Computed values

Calculations on HgS2Se2Zn3 (Pmm2) with DFT (LDA) yield an electron effective mass m* of 0.07 m_e.
With DFT-r2SCAN, we obtain for a nanosheet of ReSSe (on the lattice of WSSe) a N(E) within ~0.2 eV of EF of 0.338 states/eV per atom.